## diamond cubic Si, niobium at an interstitial site (Nb$_{i}$), charge +2, spin 3/2, about Td symmetry, nucleus: Nb with 10 Si at 2.49 to 2.79 Å, part of the defect and with the most spin
r²SCAN on HSE06 geometries results
remark: transition-metal guests' couplings missed their lab check; sensitive to the k-mesh; the orbital term is left out, and may be large; in a test radical the isotropic part was over 25% off the all-electron value
dipolar ⁹³Nb hyperfine coupling T (A∥ = A$_{iso}$ + 2T): 0.00 MHz